Calculated properties

gaseous BMe3(NCMe)⁺, doublet, cation of: (acetonitrile)trimethylboron by ωB97X-D3(BJ) → maximum Hirshfeld spin on an individual methyl ligand 0.66, Hirshfeld spin population on the acetonitrile ligand 0.04
1T-CoTe2, r2SCAN-optimized geometry by LAK (remark: without dispersion, so weakly bound layers or chains may lie too far apart) → ⟨vF⟩ 6.72 ×10⁵ m/s
an isolated pair of neutral V and Sb atoms, lowest electronic state found by scalar-relativistic r²SCAN → ΔE from the lowest to the next-lowest electronic configuration found at R = 1.4 Å 0.35 eV, ΔE from the lowest to the next-lowest electronic configuration found at R = 1.6 Å 0.72 eV, ΔE from the lowest to the next-lowest electronic configuration found at R = 1.8 Å 0.03 eV, ΔE from the lowest to the next-lowest electronic configuration found at R = 2 Å 0.52 eV, ΔE from the lowest to the next-lowest electronic configuration found at R = 2.2 Å 0.66 eV, ΔE from the lowest to the next-lowest electronic configuration found at R = 2.4 Å 0.54 eV
NiCl2(10-14) slab, reaction Ni(Me2amd)* + Cl* + H(Me2amd)(g) → Ni(Me2amd)2* + HCl(g) (Me2amd = N,N'-dimethylacetamidinate) at a top Ni atom (originally bonded to 5 Cl), 1.44 nm² supercell by RPBE//r²SCAN+rVV10 (remark: not checked against measurements; its electronic state is in doubt) → energy of reaction for ligand uptake 1.20 eV
substitutional Ta on Si sites at the Σ11 (113)[1-10] symmetric tilt grain boundary of fluorite-type CoSi2, areal solute density 1/0.94 nm⁻² by r²SCAN (remark: not checked against measurements; the host has moments that may be an artifact; the fracture surfaces are metastable) → Rice-Wang change in cleavage work per impurity atom (negative when embrittling), impurity at its minimum-energy site on either cleaved surface -0.08 eV, work of separation with solute minus that without, per area (solute at the most stable site of either fracture surface) -0.01 J m-2, E_seg^FS (substitutional in bulk CoSi2 → lowest-energy site on either fracture surface, negative = bound) -0.67 eV
Ga vacancy near the interface of Al2O3 on GaN(0001), GaN (000-1) N-face against Al2O3, interface 2, 4.2 Å into GaN, site bonded to 4 N by r²SCAN (remark: one site in one model; the defect moves or rebonds away from this site; includes a wider rearrangement of the stack; not converged with the cell's size; the same calculation in HSE06 missed its lab check) → energy of the +3/0 transition level relative to the valence-band edge of GaN 0.31 eV
amorphous oxide with a metal composition of In:Ga:Zn = 1:3:6, O atom (bonded to 1 In, 1 Ga and 1 Zn; 2.78 Å from the defect) at an O vacancy holding one H (charge +1; as H on metal; the missing O was bonded to 1 In, 1 Ga and 1 Zn; nearest metals Ga at 2.0 Å, Zn at 2.3 Å, In at 2.7 Å, Zn at 3.3 Å and Zn at 3.5 Å) by LAK on r²SCAN geometries (remark: such values missed their lab check; a learned potential made the glass; includes a lasting rearrangement of the glass; the sign means little, as η is near 1) → ¹⁷O quadrupole coupling constant (C_Q) 3.65 MHz
zero-bias MIM junction of FE Hf0.5Zr0.5O2(001) (Pca2_1) with Mo(110) on both sides, 8 cation monolayers, ordered alloy, bcc Mo epitaxially strained to the film, abrupt interfaces, single domain, cubic fluorite reference for P, modified top interface (outermost cations all La, 1/2 O vacancies per outermost cation), P directed from the top electrode into the film by r²SCAN+rVV10 (remark: the same calculation in HSE06 missed its lab check) → electron barrier Φe at the interface with negative bound polarization charge 2.24 eV, n-type Schottky barrier with polarisation pointing towards the interface 1.44 eV, depth of the valence-band maximum below the electrode Fermi level (P away from the interface) 2.36 eV, p-type SBH (polarization into the interface) 3.16 eV
acetic acid adsorbed on β-Si3N4(0001) with 6.0 F and 6.0 NH per nm², molecular adsorption, coverage 0.67 nm⁻² by HSE06-D3//r²SCAN+rVV10 (remark: not checked against measurements) → adsorption energy, defined as E(adsorbate/surface) − E(surface) − E(free adsorbate) -0.64 eV
Pca21-phase Hf0.5Zr0.5O2 with silicon on 6.25% of its cation sites and charge-uncompensated vacancies on 1.56% of its O sites, no applied stress, random alloy modelled by one Hf15Zr15Si2O63 SQS, single-domain, axis convention: 1 the longest axis, 3 parallel to P on the fluorite-referenced branch by LDA (remark: not checked against measurements; uncertain, as one strain is very soft) → d33 -3.0 pm/V, d31 -1.7 pm/V, d32 -2.0 pm/V, d15 -3.8 pm/V, d24 11.2 pm/V
Sr-doped m-Hf0.5Zr0.5O2 (P21/c), 3.12 cat% Sr, with 1.56% compensating O vacancies, Zr16Hf15SrO63 SQS supercell, one configuration, matched to the polar phase's (001) plane at -2% biaxial strain, own lowest-energy orientation by LDA (remark: not checked against measurements) → min(apc, bpc, cpc) 4.903 Å, intermediate-length cell edge in the pseudocubic setting 5.103 Å, max(apc, bpc, cpc) 5.319 Å
the gas-phase dissociation BH2(OtBu) → BH2 + OtBu by B2GP-PLYP-D3(BJ)//ωB97X-D3(BJ) (remark: not checked against measurements) → bond dissociation energy at 0 K 6.00 eV
SiF2CH3 adsorbed on Si-terminated NiSi2(111) by rev-vdW-DF2 → shortest adsorbate-surface Si-Si bond length 2.35 Å, intra-adsorbate C–H bond length 1.10 Å, intra-adsorbate C–Si bond length 1.85 Å, intra-adsorbate Si–F bond length 1.61 Å
a Si dangling bond (backed by three N) near the interface of Si3N4 on GaN(1-100), 5.0 Å into the amorphous Si3N4 from interface 2, total charge 0, reaction: Si• + H2 → Si-H + H by r²SCAN (remark: one path at one site in one model; the released atom ends up bonded, not free; an end point may not be fully relaxed; the bonds that change differ from those named; more than one step, with one saddle converged; the path dips below its end; only H's modes are counted; not checked against measurements) → ZPE correction to Ea,fwd with ordinary hydrogen (protium) -0.158 eV, ZPE correction to Ea,fwd with D in place of H -0.112 eV, change in reverse barrier height due to zero-point energy, H case -0.137 eV, zero-point contribution to the barrier of the back reaction with deuterium -0.097 eV, zero-point energy of the products minus that of the reactants, with hydrogen -0.021 eV, zero-point energy contribution to ΔE of reaction, with deuterium -0.015 eV
diamond cubic Si in Fd-3m, Cr on Si's site, in its lowest form at each charge by HSE06 → lowest diagonal component of the elastic dipole tensor in its principal axes, for charge state -1 and a Fermi level at the valence band edge (positive if it swells the crystal) -0.8 eV, middle of the three eigenvalues of the elastic dipole P, charge state q = -1, Fermi level pinned at the VBM, P > 0 for expansion 0.2 eV, largest elastic dipole eigenvalue at charge -1, Fermi energy at the valence-band maximum (positive if the lattice expands) 8.8 eV
Si3N4 on the polar planes of Al0.25Ga0.75N, Si atom (bonded to 4 N at 1.72 to 1.84 Å; 1.3 Å into the amorphous Si3N4 from the interface at the N face (000-1) of Al0.25Ga0.75N) in a stack by r²SCAN ΔSCF on HSE06 geometries (remark: atoms' shifts narrowly missed their lab check; one small model of the interface; the frozen core made Si's shifts 12% too large in test molecules) → Si 2p CLS vs. mean BE inside a-Si3N4 0.27 eV
missing oxygen atom in the amorphous In2O3 network, Fermi energy at EC, chemical potential set by ½O2 by DD-PBE0 (remark: a learned potential made the glass; not checked against measurements; some of its traps are shallow in r2SCAN, and may ionise in a larger cell) → site-to-site variation (standard deviation) of ΔHf for the defect with charge 0 0.33 eV
neutral Y atom interacting with a second neutral Y atom in vacuum, Φ = V/VC, with VC the bare-nucleus Coulomb repulsion, lowest electronic state found by scalar-relativistic r²SCAN (remark: not checked against measurements) → Coulomb screening function at an internuclear distance of 0.3 Å 0.130, Coulomb screening function at an internuclear distance of 0.35 Å 0.101, Coulomb screening function at an internuclear distance of 0.4 Å 0.0812, Coulomb screening function at an internuclear distance of 0.45 Å 0.0667, Coulomb screening function at an internuclear distance of 0.5 Å 0.0530, Coulomb screening function at an internuclear distance of 0.6 Å 0.0347
aqueous conversion of [Cu(C4H4O5)(H2O)5] (octahedral, doublet, ligand bound by 1 carboxyl O, protonated at alcohol O) to [Cu(C4H4O5)(H2O)3] (octahedral, doublet, ligand bound by 1 alcohol OH and 2 carboxyl O, protonated at coordinated alcohol O), balanced by liquid water; ligand, in any protonation state: L-malate by LC-ωPBE-D3(BJ)/SMD//B3LYP-D4 with no outer waters (remark: not checked against measurements) → standard-state Gibbs free energy change (25 °C) -27.0 kJ/mol
gaseous CF3CHFCHF2, name: 1,1,1,2,3,3-hexafluoropropane by binary-encounter-Bethe (BEB) theory on Hartree-Fock orbitals with an ωB97M-V threshold (remark: not checked against measurements; its ionization threshold is unsure) → position of the maximum in the electron ionisation cross-section 122 eV
8-cation-layer CeO2(110) slab (fluorite, Fm-3m) in vacuum, surface loading of 1 H2O for every 42 Å² of each face by r²SCAN+rVV10 (remark: not checked against measurements; sensitive to the arrangement of H) → layer-averaged cation Bader charge (cation layer 7, numbered from the side with the higher vacuum level) 2.38 e, layer-averaged cation Bader charge (cation layer 8, numbered from the side with the higher vacuum level) 2.37 e
beta-Ga2O3, interstitial gold diffusion, path: the lowest for long-range travel along one line, charge +1 by HSE06 (remark: not checked against measurements) → diffusion energy barrier 0.69 eV, migration volume (positive if pressure raises the barrier) 0.2 Å³, biaxial strain sensitivity of the activation energy for migration, (001) plane, tension positive 12 meV/%, strain coefficient of the migration energy under uniaxial tension along [100] -24 meV/%
the gas-phase dissociative electron attachment e⁻ + SiHBrI2 → SiHBrI + I⁻ by CCSD(T)//ωB97X-D3(BJ) (remark: not checked against measurements) → thermodynamic threshold energy at 0 K 0.02 eV
CCHCC adsorbed on Si-terminated PtSi(011) (axes b < a < c) by rev-vdW-DF2 → adsorbate net charge from Bader charge analysis -1.62 e, adsorbate-induced work function change, one adsorbate per 1.58 nm² -0.17 eV, top harmonic vibrational frequency of the adsorbed species 3019 cm^-1
threefold-coordinated Si with back bonds to one Ge, one O and one Si near the interface of HfO2/SiO2 on Si-strained Si0.5Ge0.5(001), 0.7 Å into the Si0.5Ge0.5 from interface 1, the upper (001) face of Si0.5Ge0.5 against SiO2, total charge 0, reaction: Si• + H2O → Si-OH + H by HSE06 + transition-state theory with a kT/h prefactor (remark: one path at one site in one model; the molecule starts bonded to another atom; the released atom ends up bonded, not free; not checked against measurements) → log₁₀ of the forward reaction rate (s⁻¹) including zero-point energy at 125 °C -12.9, log₁₀ of the forward reaction rate (s⁻¹) including zero-point energy at 400 °C -2.1
amorphous Al2O3 with 7.2×10¹⁴ OH/cm², reaction SiMe2(nOct)(NMe2) → SiMe2(nOct)* + NMe2* (SiMe2(nOct)(NMe2) = (dimethylamino)dimethyl(octyl)silane), surface cell area 2.22 nm² by ωB97M-V//r²SCAN+rVV10 (remark: r2SCAN+rVV10 missed its lab check on barriers; a lower path may exist; one patch of a glass that a learned potential made; the slab has a lower form) → apparent activation energy relative to the separated reactants 0.43 eV
alpha-quartz O2Si, point defect Cu_Si, charge 0, spin 3/2, about C2 symmetry, nucleus: Si with 4 O at 1.61 to 1.63 Å, 3.11 Å from the atom with the most spin, mean of 2 alike, the lower in isotropic coupling's size of 2 such by PBEsol on HSE06 geometries → spin density integrated over the atom's Voronoi cell 0.010 electrons
IrO3 adsorbate on Ir(111) by detailed balance with unit sticking on RPBE//rev-vdW-DF2 (remark: the same calculation in rev-vdW-DF2 missed its lab check on binding energies) → lg(k_des/s⁻¹) at T = 200 °C -1.8, lg(k_des/s⁻¹) at T = 300 °C 1.6, lg(k_des/s⁻¹) at T = 400 °C 3.9
H_i in a melt-quenched a-InGaZnO4 model, dT/dt = -270 K/ps during the quench, structure 2, 168 atoms per cell by HISS (remark: a learned potential made the glass; the activation energy is too high, to judge by measurements) → long-range migration barrier from the lowest-energy site, charge state +1 1.39 eV
C2H6* → C2H5* + H* on Rh(111) by RPBE//rev-vdW-DF2 (remark: not checked against measurements) → surface reaction energy ΔE, each adsorbate in its own cell 0.33 eV
initially bare Si0.5Ge0.5(100), with buckled dimers (p(2×2)), after adsorbing 3.3 HF per nm², 1.23 nm² cell by RPBE//r²SCAN+rVV10 (remark: one random arrangement of the alloy; r2SCAN+rVV10 missed its lab check on level shifts) → shift of the vacuum level from the unmodified surface, relative to the potential deep in the slab 0.47 eV
Ru(0001), with a quarter layer of O in hcp hollows (2×2), N atom (in C6H18N3Ti; bonded to 2 C and Ti; one of 2 alike) of the adsorbed product of the step Ti(NMe2)4 → Ti(NMe2)3* + NMe2*, coverage 0.99 per nm² by r²SCAN on r²SCAN+rVV10 geometries (remark: the product may have lower forms) → ground-state QTAIM charge of N -1.24 e, initial-state ΔBE(N 1s) range across like atoms (max − min) 0.21 eV